Computed values

gamma-Nb₅Si₃ (101̄1)
functional: r2SCAN
work function φ: 3.88 eV